[HSE06 ΔSCF on r2SCAN geometries] amorphous InGaZnO4, In atom (with a share of the trapped electrons; neighbours O at 2.07, 2.18 and 2.38 Å; nearest metal Ga at 2.81 Å; 4.03 Å from the defect) at an O vacancy holding one H (charge -1; as H on metal; the missing O was bonded to 3 In and 1 Zn; nearest metals In at 2.1 Å, Zn at 2.3 Å, In at 2.5 Å, In at 2.8 Å and Ga at 3.0 Å) (remark: not checked against measurements; a learned potential made the glass; it may ionize in a larger cell; metals trap two of the electrons, and in HSE06 such forms are almost never as stable as charge +1; includes a lasting rearrangement of the glass; without the cell's charged background, about 0.2 eV higher per unit of positive charge): core-level In 3d binding-energy shift (relative to its element's mean in the defect-free film) = -0.53 eV